Computed values

a (1 0 0)-oriented tetragonal LiFeAs surface [P4/nmm, #129] (7.6 Å film) was studied in PBE, where its surface energy per unit area equals 1.11 J m-2.

Within PBE, a (11-20)-oriented hexagonal BaLu2Zr surface [P-6m2, #187] (6.9 Å film) (remark: doubtful: it includes the strain energy of another functional's geometry) is found to have a surface energy per unit area of 0.81 J m-2.